According to MS-PBEl, cubic trimanganese silicide (Fm-3m, no. 225) (+0.5% biaxial strain in the (001) plane) has a computed VBM–CBM gap of 0.0 eV. Experiment gives unstrained Mn3Si (Fm-3m) a band gap of 0 eV (metallic, no gap).
According to DFT (LDA), lonsdaleite (carbon) has a computed VBM–CBM gap of 3.2 eV. Experiment gives C (phase not stated) a band gap of 5.5 eV (indirect).